DFT results

formula; space group; theory; average linear thermal expansion coefficient at 300 K (machine-learning potential) [×10⁻⁶ K⁻¹]; average coefficient of linear thermal expansion between 300 and 1000 K from a machine-learned interatomic potential [×10⁻⁶ K⁻¹]; thermodynamic Grüneisen parameter at 300 K computed with a machine-learned interatomic potential; thermal pressure coefficient at 300 K from a machine-learning potential [MPa/K]; lattice thermal expansion coefficient (1/a)(da/dT) at 300 K with an ML potential [×10⁻⁶ K⁻¹]; b-axis CTE at 300 K (ML potential) [×10⁻⁶ K⁻¹]
Ni3MnO4; Cmmm; a learned potential, quasi-harmonic to first order, on a structure that the potential relaxed and DFT didn't; 10.1; 11.7; 1.65; 5.91; 9.6; 10.4